First-principles data

Co$_5$Ga [C2/m, No. 12] by r2SCAN → nearest neighbours (Co–Co) 2.45 Å, nearest neighbours (Co–Ga) 2.52 Å
FeV(PO$_4$)$_2$F$_2$ [P$\bar{1}$, No. 2] by r2SCAN+U → hole mass (at 20° from c) 2.6 m_e, hole mass (at 12° from the normal to the ac plane) 13 m_e, hole mass (at 21° from the normal to the bc plane) 24 m_e
MgIrF$_6$ [R$\bar{3}$, No. 148] by r2SCAN → other spins edge below the valence band top 0.29 eV, other spins edge above the conduction band bottom 2.61 eV
BaNiPdSn2 [I-4m2] by r2SCAN → electrons per atom (filled shells, Ba 5p) 6.0, band centre from the Fermi level (filled shells, Ba 5p) -13.61 eV, electrons per atom (filled shells, Ni 3d) 9.0, band centre from the Fermi level (filled shells, Ni 3d) -1.50 eV, electrons per atom (filled shells, Pd 4d) 9.4, band centre from the Fermi level (filled shells, Pd 4d) -3.32 eV
Ca2Mg5Ag4 [Fmmm] by r2SCAN → permittivity at 633 nm (ε1) -15, permittivity at 633 nm (ε2) 9.5
Ca$_2$Co$_2$Sn$_2$C [C2/m, No. 12] by r2SCAN → field gradient Vzz (Ca) -0.81 ×10²¹ V/m², field gradient's asymmetry (Ca) 0.48, quadrupole coupling size (Ca) 0.795 MHz, highest NQR line (Ca) 0.166 MHz, field gradient Vzz (Co) 3.83 ×10²¹ V/m², field gradient's asymmetry (Co) 0.31
antiperovskite MgNi$_3$C by r2SCAN → permittivity at 633 nm (ε1) -0.22, permittivity at 633 nm (ε2) 16
LiRhPdIn [F$\bar{4}$3m, No. 216] by r2SCAN → electrons per atom (filled shells, Rh 4d) 8.6, band centre from the Fermi level (filled shells, Rh 4d) -1.59 eV, electrons per atom (filled shells, Pd 4d) 9.4, band centre from the Fermi level (filled shells, Pd 4d) -2.78 eV, electrons per atom (filled shells, In 5s) 1.1, band centre from the Fermi level (filled shells, In 5s) -5.98 eV